* tetragonal Ni3Pd (#139): r2SCAN misfit strain for the best simple symmetry-preserving match to MgAl2O4(001) 12 %